| formula | space group | method | remark | result | experiment |
|---|---|---|---|---|---|
| rhombohedral Fe4Co3Al | R-3m | r2SCAN | - | largest local moment 2.96 μB; saturation magnetization 1.94 T; absolute spin polarisation at the Fermi level 2 %; energy change from FM to the most stable non-FM ordering 191 meV per magnetic atom | - |
| tetragonal Ba2CuZrO5 | P4/mmm | PBEsol | the magnetic order is undecided | largest local moment 0.54 μB; saturation magnetization 0.08 T; absolute spin polarisation at the Fermi level 16 %; energy change from FM to the most stable non-FM ordering 0.0 meV per magnetic atom | - |
| MnVO3 | Cc | r2SCAN+rVV10 | - | largest local moment 3.33 μB; saturation magnetization 0.00 T; energy change from FM to the most stable non-FM ordering -10 meV per magnetic atom | - |
| orthorhombic LaMnO3 | Fdd2 | PBE | - | largest local moment 3.03 μB; saturation magnetization 0.00 T; energy change from FM to the most stable non-FM ordering -78 meV per magnetic atom | LaMnO3 (Pnma): ordered moment = 3.7 μB (for Mn) |
| hexagonal CsScBr3 | P63/mmc | r2SCAN+rVV10 | - | largest local moment 0.35 μB; saturation magnetization 0.00 T; energy change from FM to the most stable non-FM ordering -6 meV per magnetic atom | - |
| orthorhombic Mn2FeSb | Cmcm | r2SCAN | - | largest local moment 3.61 μB; saturation magnetization 1.86 T; absolute spin polarisation at the Fermi level 43 %; energy change from FM to the most stable non-FM ordering 13.3 meV per magnetic atom | - |
| (NH4)2NaCrF6 | Fm-3m | r2SCAN | - | largest local moment 2.38 μB; saturation magnetization 0.23 T; energy change from FM to the most stable non-FM ordering 0.0 meV per magnetic atom | - |
| monoclinic Rb2VO3 | P21/m | r2SCAN+U | the magnetic order is undecided | largest local moment 0.74 μB; saturation magnetization 0.11 T; energy change from FM to the most stable non-FM ordering 0.0 meV per magnetic atom | - |
| CoCN2 | P63/mmc | r2SCAN+rVV10 | - | largest local moment 2.46 μB; saturation magnetization 0.00 T; energy change from FM to the most stable non-FM ordering -102 meV per magnetic atom | - |
| rhombohedral Ag2TcI6 | R-3 | r2SCAN+rVV10 | - | largest local moment 2.21 μB; saturation magnetization 0.00 T; energy change from FM to the most stable non-FM ordering -24 meV per magnetic atom | - |
| triclinic MgFeO2(OH)2 | P1 | r2SCAN+rVV10 | - | largest local moment 2.91 μB; saturation magnetization 0.00 T; energy change from FM to the most stable non-FM ordering -86.1 meV per magnetic atom | - |
| tetragonal Ti6FeSb | P42/mnm | r2SCAN | - | largest local moment 2.56 μB; saturation magnetization 0.00 T; absolute spin polarisation at the Fermi level 0.0 %; energy change from FM to the most stable non-FM ordering -44 meV per magnetic atom | - |